Computed values

r2SCAN+rVV10 predicts that Pb3SnTe4 (Pm-3m) has a nearest neighbours (Pb–Te) of 3.23 Å and a nearest neighbours (Sn–Te) of 3.23 Å.
r2SCAN+rVV10 gives C2H5CuO4P (P21/c) a nearest neighbours (H–O) of 0.99 Å, a nearest neighbours (H–C) of 1.09 Å, a nearest neighbours (P–O) of 1.54 Å and a nearest neighbours (Cu–O) of 1.93 Å.
r2SCAN gives Ti5Te4 (I4/m) a nearest neighbours (Ti–Te) of 2.83 Å.
r2SCAN+rVV10 predicts that PtTeSe4 (C2/m) has a nearest neighbours (Pt–Se) of 2.54 Å and a nearest neighbours (Te–Se) of 2.79 Å.
r2SCAN+rVV10 gives GdBiCuO4 (I4mm) a nearest neighbours (Cu–O) of 1.94 Å, a nearest neighbours (Bi–O) of 2.24 Å and a nearest neighbours (Gd–O) of 2.37 Å.
r2SCAN+U predicts that WO(PO4) (Pna21) has a nearest neighbours (P–O) of 1.52 Å and a nearest neighbours (W–O) of 1.79 Å.
r2SCAN predicts that MnOF2 (P21/c) has a nearest neighbours (O–O) of 1.27 Å and a nearest neighbours (Mn–F) of 1.96 Å.
r2SCAN gives LaIr2B2C (I4/mmm) a nearest neighbours (B–C) of 1.52 Å, a nearest neighbours (Ir–B) of 2.23 Å and a nearest neighbours (La–C) of 2.74 Å.
r2SCAN gives BiF3 (P-3c1) a nearest neighbours (Bi–F) of 2.36 Å.
r2SCAN gives AlWO4 (C2/m) a nearest neighbours (Al–O) of 1.88 Å and a nearest neighbours (W–O) of 1.91 Å.
r2SCAN gives Nb2C (P-3m1) a nearest neighbours (Nb–C) of 2.20 Å.
r2SCAN+rVV10 predicts that struvite-type TlMgAsO4·6H2O has a nearest neighbours (H–O) of 0.98 Å, a nearest neighbours (As–O) of 1.68 Å, a nearest neighbours (Mg–O) of 2.06 Å and a nearest neighbours (Tl–O) of 2.92 Å.
r2SCAN+rVV10 predicts that ordered CaI1.5Cl0.5 (C2/m) has a nearest neighbours (Ca–Cl) of 2.76 Å and a nearest neighbours (Ca–I) of 3.08 Å.
r2SCAN+rVV10 predicts that Rb2Mo2O5(C2O4)2·2H2O (P21/c) has a nearest neighbours (H–O) of 0.98 Å, a nearest neighbours (C–O) of 1.22 Å, a nearest neighbours (Mo–O) of 1.70 Å and a nearest neighbours (Rb–O) of 2.79 Å.
r2SCAN predicts that GdCoC (P42/mmc) has a nearest neighbours (Co–C) of 1.82 Å and a nearest neighbours (Gd–C) of 2.54 Å.
r2SCAN+rVV10 gives HgCdSeS (R3m) a nearest neighbours (Hg–S) of 2.55 Å, a nearest neighbours (Cd–S) of 2.56 Å and a nearest neighbours (Hg–Se) of 2.64 Å.